formula  symmetry  case  theory  result
Mg2SnSe4  Pnma  -  r²SCAN+rVV10  theoretical Kane energy of the transition across the least direct gap 4.37 eV
PtGeO₄  Fdd2  -  G0W0 from r²SCAN  least direct gap by G0W0 from r2SCAN 2.73 eV; excess of the least direct gap over the band gap by G0W0 from r2SCAN 0.05 eV
Sr₂Pt  Fm3̄m  wavelength: 633, thickness: 10  PBEsol  yellowness b* 38; chroma C* 40; share of sunlight that a flat surface absorbs 44 %; share of daylight that a film 10 nm thick passes 48 %; width of the hyperbolic range of photon energy 0.00 eV
La₂Th₃Sn₃B  P6₃/mcm  -  r²SCAN+rVV10  volume 28.9 Å³ per atom
Na6SnSb  P-6m2  -  r2SCAN  density 2.61 g/cm³; energy above competing phases 34 meV/atom; cohesive energy 1.90 eV/atom; states at Fermi level 0.38 per eV per atom
Ba3ZnO4  R3m  -  r2SCAN  largest coupling of a longitudinal thickness vibration 4.2 %; largest longitudinal piezoelectric strain coefficient 17.6 pC/N; largest longitudinal piezoelectric stress coefficient 0.91 C/m²; largest transverse coefficient e31,f of a clamped film 1.08 C/m²; largest longitudinal piezoelectric voltage coefficient 90.3 mV m/N; largest harvesting figure e31,f²/ε 6.5 GPa
Li₂BaHgSb₂  P3m1  -  r2SCAN  volume 27.1 Å³ per atom
KZnC₃Sb  P3̄m1  -  r²SCAN+rVV10  density 3.94 g/cm³; energy above competing phases 71 meV/atom; cohesive energy 4.93 eV/atom; states at Fermi level 0.23 per eV per atom
NHF₆  P3m1  -  r²SCAN+rVV10  density 2.14 g/cm³; cohesive energy 2.28 eV/atom
CaMgGa  P6̄2m  -  r2SCAN  net moment 0.00 μB per atom
Bi2Te3  C2/m  temperature: 300  r²SCAN+rVV10  lattice thermal conductivity in its best direction at 300 K by the Boltzmann equation in r2SCAN 1.77 W/(m K); lattice thermal conductivity in its worst direction at 300 K by the Boltzmann equation in r2SCAN 0.64 W/(m K); ratio of the best direction's lattice thermal conductivity to the worst's at 300 K by the Boltzmann equation in r2SCAN 2.78; mean lattice thermal conductivity with one isotope of each element at 300 K by the Boltzmann equation in r2SCAN 1.15 W/(m K); mean width of the phonons, as a share of their frequency, at 300 K by the Boltzmann equation in r2SCAN 2.5 %; free path beyond which half of the heat is carried at 300 K by the Boltzmann equation in r2SCAN 24.0 nm
NaPF₆  P6₃  -  r²SCAN, of the electrons alone, at long wavelengths  birefringence 0.006; refractive index 1.293
Rb2LiGaF6  Fm-3m  -  r2SCAN  density 4.43 g/cm³; energy above competing phases 10 meV/atom; cohesive energy 4.21 eV/atom
ThAlSiC₂  P3m1  -  vdW-DF-cx  density 7.85 g/cm³; states at Fermi level 0.29 per eV per atom
beta-NaN₃  -  -  r2SCAN  volume 14.3 Å³ per atom
CaHgSn  P63mc  -  r2SCAN  net moment 0.00 μB per atom
Mn5Si3-type Y₅Si₃  -  -  r²SCAN+rVV10  energy of formation -0.80 eV per atom
La₆RuPt  P2₁/m  -  r2SCAN  volume 31.8 Å³ per atom
NaGe₂Si₄  Cmcm  -  r²SCAN+rVV10  spin polarisation of the current, negative for the minority spin 0.0 %; root-mean-square Fermi velocity 6.50 10⁵ m/s; lowest plasma frequency of any direction 2.30 eV; resistivity times mean free path 23.7 10⁻¹⁶ Ω m²; resistivity times mean free path, along the best axis 13.1 10⁻¹⁶ Ω m²; resistivity times mean free path, along the worst axis 45.1 10⁻¹⁶ Ω m²
SrSiF₆  R3̄m  -  HSE06  theoretical least direct gap 10.20 eV
CrB-type YSi  -  -  linear response in PBEsol  electron-phonon coupling λ 0.24
LiNi₂Sn₃  P6̄m2  -  r2SCAN  density 7.18 g/cm³; cohesive energy 3.66 eV/atom; states at Fermi level 0.357 per eV per atom
Th₂NiC₂  I4/mmm  -  r2SCAN  density 10.39 g/cm³; energy above competing phases -56 meV/atom; cohesive energy 6.82 eV/atom; states at Fermi level 0.26 per eV per atom
GaAlBiSb  R3m  temperature: 300, grain: 50  Boltzmann equation in PET-MAD (on a structure that the potential relaxed and DFT didn't)  free path beyond which half of the heat is carried at 300 K by the Boltzmann equation in a learned potential 282.6 nm; mean lattice thermal conductivity in grains of 50 nm at 300 K by the Boltzmann equation in a learned potential 5.2 W/(m K)
BaLa2ZnO5  I4/mcm  -  PBEsol, of the electrons alone, at long wavelengths  refractive index 2.216; birefringence 0.028
beta-K2Te2  P63/mmc  -  r²SCAN+rVV10 with independent particles and HSE06's gap, where absorption reaches 1 per μm  photon energy at which absorption reaches 1 per μm 1.49 eV
monoclinic AlNbO₄  C2/m  -  r2SCAN  electronic permittivity 3.90
Ba₄HgSn₆  P6̄m2  -  r²SCAN+rVV10, from the Fermi surface  mean plasma frequency 1.65 eV
HfBeSi  P63/mmc  -  r2SCAN  density 8.52 g/cm³; cohesive energy 5.63 eV/atom; states at Fermi level 0.119 per eV per atom
Al₂TeO₆  P4₂/mnm  -  r²SCAN+rVV10  density 5.36 g/cm³; energy above competing phases -131 meV/atom; cohesive energy 5.46 eV/atom
Ta₂Te  P4/nmm  -  phonons alone in r²SCAN, at 300 K  mean free path of electrons at 300 K in r2SCAN 2.0 nm
NiAs-type TiSb  P63/mmc  -  r2SCAN  density 6.39 g/cm³; energy above competing phases -59 meV/atom; cohesive energy 4.18 eV/atom; states at Fermi level 0.83 per eV per atom